formula & symmetry & case & functional & remark & result \\
\hline
gaseous NHCl & - & name: chlorohydridonitrogen & binary-encounter-Bethe (BEB) theory on Hartree-Fock orbitals with an ωB97M-V threshold & not checked against measurements & total EI cross section (100 eV) 4.98 Å²; total EI cross section (200 eV) 3.99 Å²; total EI cross section (500 eV) 2.36 Å²; total EI cross section (1000 eV) 1.43 Å² \\
4H-SiC(0001), with one H on each top Si atom, after adsorbing 6.1 O per nm² & - & reaction 1/2 O2(g) → O(surface), 0.98 nm² cell & r²SCAN+rVV10 & this method missed its lab check on metals; a rebuilt layer, which a real surface needn't reach; on the hexagonally stacked one of this polytype's two terraces; this coverage is unstable against its neighbours, or a lower structure was missed & mean reaction energy between zero coverage and this coverage -3.86 eV; average reaction energy from 2.0 per nm² to this coverage -4.02 eV \\
aqueous ligand substitution [TiCl$_{4}$(H$_{2}$O)$_{2}$] + Cl⁻ → [TiCl$_{5}$(H$_{2}$O)]⁻ + H$_{2}$O & - & - & ωB97M-V/SMD//B3LYP-D4 with 12 explicit outer waters & this method missed its lab check; the method's mean absolute error on like measurements is 1.8 log units & log10 of the complex formation constant at 25 °C -4.3; Δ$_{r}$G⦵(25 °C) 24.6 kJ/mol \\
O-precovered Ru(0001) (0.25 ML, hcp sites, 2×2) & - & C atom (bonded to 2 H, C and Ga; one of 3 alike) of intact adsorbed GaEt3, coverage 0.99 per nm² & r²SCAN+rVV10 & at best metastable, as a reacted form is lower & C–H bond length 1.10 angstrom; C-C bond distance 1.52 angstrom; C–Ga bond length 2.00 angstrom; height along the surface normal, measured from the adsorbate-free slab's topmost heavy atom 2.3 angstrom \\
reaction ScCp2* + H* → Sc(Cp)* + CpH* on Al/Sc-terminated Al3Sc(111) & - & - & RPBE//rev-vdW-DF2 & only an estimate, as no saddle converged & barrier height from the separately adsorbed reactants 1.24 eV \\
monoclinic hafnium(IV) oxide & P2$_{1}$/c, monoclinic & vacancy on the O sublattice paired with Hf-site Nb (V$_{\mathrm{O}}$–Nb$_{\mathrm{Hf}}$), on the O site with 3 Hf neighbours at a mean 2.08 Å, net spin 0 μB at charge +3 and 1 μB at charge +2 & r²SCAN + one-dimensional multiphonon theory with HSE06 coupling & the pair isn't bound at some charges; from an extrapolated curve; other routes probably dominate; such values missed their lab check badly, and real capture can be far faster & electron capture cross section by direct multiphonon emission at 300 K for the defect in charge state +3 7.8e-18 cm² \\
amorphous In-Ga-Zn-O (In:Ga:Zn = 4:2:3) & - & O atom (neighbours Ga at 1.88 Å (which has 4 O), In at 2.05 Å (5 O), In at 2.06 Å (5 O); 2.43 Å from the defect) at an O vacancy (charge 0; the missing O was bonded to 3 In and 1 Zn; nearest metals Zn at 1.8 Å, In at 2.1 Å, In at 2.6 Å, In at 2.7 Å and Ga at 3.1 Å) & HSE06 on r²SCAN geometries & such values missed their lab check; a learned potential made the glass & nuclear quadrupole coupling constant C_Q of ¹⁷O 5.31 MHz; η$_{Q}$ 0.18 \\
elemental silicon & - & K interstitial (K$_{\mathrm{i}}$) & HSE06 & a lower state may be missing; this method missed its lab check & most positive stable charge 1 e; lowest value of q among the stable charge states 0.00 e \\
bare Ge(100) in the p(2×2) buckled-dimer reconstruction & - & SiH4 adsorbed, 1.28 nm² cell & transition-state theory on HSE06-D3(BJ)//r²SCAN+rVV10 & not checked against measurements & activation energy for molecular desorption from the Arrhenius equation at 250 °C 0.39 eV; log10 of the first-order rate constant for molecular desorption in s⁻¹ at 150 °C 9.7; log10 of the first-order rate constant for molecular desorption in s⁻¹ at 250 °C 10.6; log10 of the first-order rate constant for molecular desorption in s⁻¹ at 350 °C 11.2; log10 of the first-order rate constant for molecular desorption in s⁻¹ at 450 °C 11.6 \\
Rh2As & Fm-3m & r2SCAN structure & LAK & - & ρ₀λ product (constant mean free path approximation) 10.3 ×10⁻¹⁶ Ω m² \\
the gas-phase dissociation Zr(NMe2)2 → Zr(NMe2) + NMe2 & - & - & r²SCAN-D4//ωB97X-D3(BJ) & not checked against measurements; a ground state's spin is unsure & D_0 3.83 eV \\
oxygen vacancy near the a-La$_{2}$O$_{3}$/a-SiO$_{2}$ interface & - & 2.4 Å into the amorphous La2O3 from interface 1, total charge +1, reaction: H in the O vacancy → the vacancy + H on a nearby anion & HISS + transition-state theory with a kT/h prefactor & one path at one site in one model; may include a change elsewhere in the stack; not checked against measurements & log10 k$_{f}$ (k$_{f}$ in s⁻¹, ZPE-corrected) at 125 °C -21.5; log10 k$_{f}$ (k$_{f}$ in s⁻¹, ZPE-corrected) at 400 °C -7.2; log10 of the reverse-reaction rate per second with zero-point vibrational energy correction, 125 °C 2.3; log10 of the reverse-reaction rate per second with zero-point vibrational energy correction, 400 °C 6.9 \\
amorphous In-Ga-Zn oxide (In:Ga:Zn = 5:1:6) & - & O atom (bonded to 2 In and 1 Zn; 2.90 Å from the defect) at interstitial H (charge +1; as a hydroxyl; nearest metals Zn at 2.3 Å, Zn at 2.5 Å, In at 2.5 Å, In at 2.7 Å and In at 2.9 Å) & r2SCAN & such values missed their lab check; a learned potential made the glass & nuclear quadrupole coupling constant C_Q of ¹⁷O 5.08 MHz; η$_{Q}$ 0.29 \\
InGaZnO$_{4}$ with an amorphous structure & - & O vacancy (charge +1; the missing O was bonded to 1 In and 3 Zn; nearest metals Zn at 1.9 Å, Zn at 2.0 Å, In at 2.2 Å, Zn at 2.4 Å and Ga at 3.4 Å) & HSE06 & not checked against measurements; a learned potential made the glass; it may ionize in a larger cell & energy above the average of the two neighbouring charge states (positive values indicate a form that is never stable) 0.14 eV \\
clean (110) surface of W & - & reaction WF5* → WF4* + F* (further dissociation; following WF6 → WF5* + F*; the grafted W is bonded to four W of the surface), 1.13 nm² cell & transition-state theory on rev-vdW-DF2//r²SCAN+rVV10 & not checked against measurements & log10 of the rate constant in s⁻¹ at 100 °C 8.9; log10 of the rate constant in s⁻¹ at 200 °C 9.6; log10 of the rate constant in s⁻¹ at 300 °C 10.0; log10 of the rate constant in s⁻¹ at 400 °C 10.3 \\
the reaction (EtCp)* → cyclo[C(CHCH3)CHCHCHCH]* + H* on Ir(111) & - & - & optB88-vdW//rev-vdW-DF2 & not checked against measurements & ΔE of reaction with adsorbates at infinite separation -0.50 eV \\
Ge2 In1 La2 & P4/mbm, tetragonal & - & r2SCAN & - & unit cell dimension a 7.718 angstrom; c-axis length 4.453 angstrom \\
amorphous Ta2O5 with 4.7 OH per nm² & - & reaction [C5H7O2]* + Hf(NMe2)4 → NMe2* + [C5H7O2]Hf(NMe2)3* (Hf(NMe2)4 = tetrakis(dimethylamido)hafnium) at a full inhibitor layer of acetylacetone (enol) (bound by Hacac + OH* → C5H7O2* + H2O; 3.1 per nm²), 1.27 nm² cell & rev-vdW-DF2//r²SCAN+rVV10 & not checked against measurements; a product has no bond to the surface, and might desorb; one patch of a glass that a learned potential made; other bonds change too; the slab has a lower form & reaction energy from the separated reactants to the adsorbed products -0.85 eV \\
monolayer PtS2 on a polar monolayer of CuInP2S6 & - & √3×√3 on 1×1 cells, rotated by 30°, the polar layer strained to fit, the polar layer's dipole away from PtS2, which lies on its side without the Cu & r²SCAN+rVV10 & not checked against measurements & valence band maximum of PtS$_{2}$ relative to that of the polar layer 0.128 eV; PtS$_{2}$ VBM with respect to the vacuum level below the polar layer -5.904 eV; conduction band offset ΔE$_{c}$ (PtS$_{2}$ minus polar layer) 0.000 eV; conduction band minimum of PtS$_{2}$ relative to the vacuum level below the polar layer -3.969 eV \\
reaction Hf(N(CH3)2)2(NH2)* → Hf(N(CH3)2)2* + NH2* on Hf/N-terminated HfN(100) & - & - & optB88-vdW//rev-vdW-DF2 & the same calculation in rev-vdW-DF2 missed its lab check; the program warned about an electronic state & forward barrier E$_{a}$,fwd, referenced to the adsorbed reactant 0.76 eV \\
amorphous In-Ga-Zn-O (In:Ga:Zn = 1:3:2) & - & O atom (neighbours Zn at 1.97 Å (which has 4 O), In at 2.06 Å (4 O), In at 2.08 Å (5 O); 2.55 Å from the defect) at interstitial H (charge -1; as H on metal; nearest metals Ga at 1.5 Å, Zn at 2.5 Å, In at 2.5 Å, Ga at 3.0 Å and Zn at 3.4 Å) & HSE06 on r²SCAN geometries & such values missed their lab check; a learned potential made the glass; usually not the lowest form at this charge & nuclear quadrupole coupling constant C_Q of ¹⁷O 5.24 MHz; η$_{Q}$ 0.23 \\
a-SiO$_{2}$ with a surface OH coverage of 4.1 per nm² & - & reaction C5H15N2Si* + H* → CH4 + C4H12N2Si* at a full inhibitor layer of tris(dimethylamino)(methyl)silane (bound by SiMe(NMe2)3 + H* → SiC5H15N2* + C2H7N; 1.4 per nm²), 1.45 nm² cell & optB88-vdW//r²SCAN+rVV10 & r2SCAN+rVV10 missed its lab check on layers' densities and losses; one patch of a glass that a learned potential made; the slab has a lower form & heat of reaction at the DFT energy level (ΔE), to adsorbed products -0.33 eV; energy change of reaction, with the gaseous product released from the surface -0.09 eV; product desorption energy 0.24 eV \\
an O vacancy in amorphous In-Ga-Zn oxide (In:Ga:Zn = 3:2:1) & - & 174-atom sample no. 6 & HISS + transition-state theory with r²SCAN prefactors & a learned potential made the glass; not checked against measurements; the highest saddle's energy is only estimated & Arrhenius activation energy of the defect diffusivity (q = +2, 100–400 °C) 1.59 eV; log D$_{0}$ (base 10, D$_{0}$ in cm²/s) from the Arrhenius relation D = D$_{0}$ exp(-E$_{a}$/kT), q = +2, 100 to 400 °C -0.1 \\
bixbyite Y$_{2}$O$_{3}$(111) with a bridging hydroxyl coverage of 3.1 OH/nm² & - & reaction O-H* + HfCl4 → O-HfCl3* + HCl (first ligand exchange), 1.94 nm² cell & rev-vdW-DF2//r²SCAN+rVV10 & not checked against measurements & adsorption energy before reaction, E(adsorbed) − E(separated) -3.12 eV \\